{"compound": "(123)-oriented Y₂Sc₃Pd₄Si₆ surface", "space_group": "Immm, no. 71", "method": "r2SCAN meta-GGA", "electron work function [eV]": 3.96}
{"compound": "(110)-oriented inverse perovskite Ba₃PbO surface", "space_group": "Pm-3m, no. 221", "method": "r2SCAN meta-GGA", "electron work function [eV]": 1.63}